First-principles data

## AlB₄N₅ (space group I4̄), substitutional lead impurity at the aluminum site, 1 of 4 replaced
DSH results
calculated widest DOS gap near the Fermi level EF: 3.688 eV
calculated ε(lowest unoccupied) − ε(highest occupied): 2.095 eV
total spin moment per cell: 1 Bohr magnetons
maximum spin magnetic moment on a single atom: 0.193 Bohr magnetons